With DFT (r2SCAN), we obtain for AlZnRuNi [Pmmm] an average QTAIM charge of Ni of -0.63 e, an average QTAIM charge of Ru of -1.55 e, an average QTAIM charge of Zn of 0.25 e and an average QTAIM charge of Al of 1.93 e. With r2SCAN+U, we obtain for PuLaSr2O6 [P2_1/c] an average QTAIM charge of Sr of 1.61 e, an average QTAIM charge of La of 2.11 e, an average QTAIM charge of Pu of 2.57 e and an average QTAIM charge of O of -1.32 e.